Computed values

compound & case & theory & remark & result \\
\hline
the reaction Ru(Me-amd)2(CO)2* → Ru(CH3NC(CH3)NCH2)(Me-amd)(CO)2* + H* on Ru(0001) precovered with 4.4 C2H5 per nm² & 1.59 nm² cell, Me-amd: N,N'-dimethylacetamidinate & optB88-vdW//rev-vdW-DF2 & the same calculation in rev-vdW-DF2 missed its lab check on clean surfaces' barriers; the layer rearranges into a higher form than its reference, and a lower one may exist; the search may have missed a lower arrangement of the layer & barrier height from the adsorbed reactant to the transition state 0.62 eV; transition-state energy relative to the gas-phase reactant -1.58 eV \\
the reaction HCHO* → HCO* + H* on Ir(111) precovered with 1.9 hfac per nm² & 1.61 nm² cell, hfac: hexafluoroacetylacetonate & rev-vdW-DF2 & this method missed its lab check on clean surfaces' barriers; the saddle is mainly another motion than the bond's breaking & barrier height from the adsorbed reactant to the transition state 0.27 eV; activation energy of the reverse reaction from the separately adsorbed products 0.82 eV \\